First-principles data

amorphous In-Ga-Zn-O (In:Ga:Zn = 3:1:1), In atom (bonded to 5 O; 3.49 Å from the defect) at an O vacancy with one H 3.9 Å away (charge -1; as H on metal; the missing O was bonded to 2 In and 1 Zn; the metals nearest to the vacant site are Ga at 1.1 Å, Zn at 1.8 Å, Zn at 2.0 Å, In at 3.3 Å and Zn at 3.4 Å) by HSE06 on r2SCAN geometries (remark: such values missed their lab check, which had only other elements; a learned potential made the glass; it may ionize in a larger cell; metals trap two of the electrons, and in HSE06 such forms are almost never as stable as charge +1) -> QCC C_Q for In-115 149 MHz
rock-salt MgO supercell with 8 of its 16 Mg atoms replaced by Be, single stress-free SQS cell, P1, axes apc ≤ bpc ≤ cpc by r2SCAN+rVV10 (remark: this method missed its lab check; the rock-salt cell is probably only metastable; the rock-salt cell is far from its ideal form) -> a-axis soft-mode frequency 164 cm-1, frequency of the b-polarised soft phonon 509 cm-1, frequency of the soft mode polarized along c 188 cm-1, a-axis soft-mode contribution normalized to the a-axis ionic dielectric constant 0.08, fractional soft-mode contribution to ε_ion along b 0.06, soft-mode fraction of the ionic dielectric constant along c 0.14
AlN(10-10) with all Al on-top sites singly occupied by OH and all N on-top sites by H, band of the Al-O stretch of OH bonded to Al and Mo (one mode per cell) at the reacting site after the step O-H* + MoO2Cl2 → O-MoO2Cl* + HCl, lateral cell size 0.9 nm² by DFT-PBEsol (remark: the product may have lower forms) -> vibrational frequency in the harmonic approximation 727 cm-1
4H-SiC, Ga on the C site (Ga_C), 4H structure, h site of the C sublattice, charge-neutral, 1 unpaired spin, 1×10²⁰ defects per cm³ by r2SCAN + T-matrix and Boltzmann transport (remark: this method missed its lab check; leaves out scattering by the defect's spin or reorientation; rough, as its electronic state depends on the k-points) -> average defect scattering rate of 2 THz phonons from the force-constant difference alone 1.7 ns⁻¹, average defect scattering rate of 3 THz phonons from the force-constant difference alone 11 ns⁻¹, average defect scattering rate of 4 THz phonons from the force-constant difference alone 52 ns⁻¹, average defect scattering rate of 6 THz phonons from the force-constant difference alone 180 ns⁻¹, average defect scattering rate of 8 THz phonons from the force-constant difference alone 250 ns⁻¹, average defect scattering rate of 12 THz phonons from the force-constant difference alone 120 ns⁻¹
hydroxylated hexagonal La2O3(0001) surface with 10.0 OH/nm², band of the symmetric La-O stretch of OH bonded to Hf and two La (one mode per cell) at the reacting site after the step O-H* + O-HfCl3* → (O)2HfCl2* + HCl (earlier: HfCl4 binds at O-H and loses Cl as HCl), lateral cell size 1.2 nm² by rev-vdW-DF2 (remark: such values missed their lab check in r2SCAN+rVV10; one of several forms of this termination; the product may have lower forms; less sure, as it couples to atoms that were held) -> vibrational frequency in the harmonic approximation 307 cm-1
Si–N bond cleavage by aqueous H2PO4⁻ in the silicon nitride cluster model Si(NH2)(OH)2-NH2, microsolvated by 3 extra waters, 1 mol/L etchant, associative route, not the most favorable path found by ωB97M-V/SMD//B3LYP-D4 (remark: this method missed its lab check; ωB97M-V's Si-N barriers are far below those from measured etch rates) -> largest free energy barrier at 25 °C measured from the reactants or any preceding minimum 30.8 kJ mol⁻¹
gaseous HfOBr2, name: dibromooxohafnium by G0W0@ωB97X-D3(BJ)//ωB97X-D3(BJ) (remark: not checked against measurements) -> BE of occupied level 7 (levels counted from the highest, degeneracies grouped) 23.8 eV, BE of occupied level 8 (levels counted from the highest, degeneracies grouped) 26.9 eV
ligand release Al(N(CH3)2)(CH3)* → Al(CH3)* + N(CH3)2* on the Al-terminated D023 ZrAl3(110) slab by RPBE//rev-vdW-DF2 (remark: this method puts whole depositions too far uphill) -> reaction energy with each species adsorbed separately -0.18 eV